tetragonal Mn2B(211) slab by DFT (r2SCAN) → surface formation energy 2.56 J m⁻²
Ba4CaSn11O16(001) slab [Pm] by DFT (r2SCAN) → surface formation energy 0.39 J m⁻²
Sc2TiIr5B2(101) slab [P4/mbm] by DFT (r2SCAN) → surface formation energy 2.59 J m⁻²
CrB(111) slab [Cmcm] by DFT (r2SCAN) → surface formation energy 2.84 J m⁻²
elpasolite Cs2AgSbCl6(331) slab by r2SCAN+rVV10 (remark: perhaps lowered by a distortion) → surface formation energy 0.31 J m⁻²
B11 TiAu(110) slab by DFT (r2SCAN) → surface formation energy 1.61 J m⁻²
MgAuGa(10-11) slab [P-62m] by r2SCAN+rVV10 → surface formation energy 1.04 J m⁻²
YAgS2(0001) slab [R3m] by DFT (r2SCAN) → surface formation energy 0.53 J m⁻²
Sb2TeSe5(110) slab [Cmcm] by r2SCAN+rVV10 → surface formation energy 0.14 J m⁻²
WC-type VN [P-6m2], (21-31) surface by DFT-PBEsol → surface formation energy 3.67 J m⁻²
Ba2GeO4(010) slab [Pna21] by DFT (r2SCAN) → surface formation energy 0.76 J m⁻²
Li2SnSiS4 [I-42m], (101) surface by DFT (r2SCAN) → surface formation energy 0.27 J m⁻²
ErMn6Sn6 [P6/mmm], (10-11) surface by RPBE → surface formation energy 0.87 J m⁻²
BeSnAsP(31-1) slab [Cc] by DFT (r2SCAN) → surface formation energy 0.93 J m⁻²
CuAlSnSe4 [I-4], (123) surface by r2SCAN+rVV10 (remark: may be polar) → surface formation energy 0.66 J m⁻²
ScMo2O6 [P21/c], (20-1) surface by DFT (r2SCAN) → surface formation energy 1.31 J m⁻²
Pd3S8(6-2-45) slab [R-3] by RPBE (remark: perhaps lowered by a distortion) → surface formation energy 0.10 J m⁻²
La3Pt8Ga3 [Pnnm], (100) surface by r2SCAN+rVV10 → surface formation energy 1.33 J m⁻²
chalcopyrite CuInTe2(101) slab by DFT (r2SCAN) → surface formation energy 0.40 J m⁻²
Ba8Sr7Bi8MgIn8O48(1-21) slab [P1] by DFT (r2SCAN) → surface formation energy 1.15 J m⁻²
ScPd6Si4(10-11) slab [P-6m2] by DFT (r2SCAN) → surface formation energy 1.41 J m⁻²
Tl5Nb2S4Br9(100) slab [Immm] by r2SCAN+rVV10 → surface formation energy 0.20 J m⁻²
Nb2C [Pnma], (001) surface by r2SCAN+rVV10 → surface formation energy 3.53 J m⁻²
AsSe2(31-2) slab [C2/m] by r2SCAN+rVV10 → surface formation energy 0.32 J m⁻²